DFT results

RuO$_4$/β-Si$_3$N$_4$(0001) (clean surface), molecular adsorbate, areal density 0.67 nm⁻²; r2SCAN+rVV10 (remark: not fully relaxed; the surface is metastable, as it has a lower form); shortest adsorbate–surface Ru–N distance 1.95 Å; shortest adsorbate–surface O–Si distance 1.59 Å; largest-magnitude change in Ru-O bond length on adsorption (signed) 0.287 Å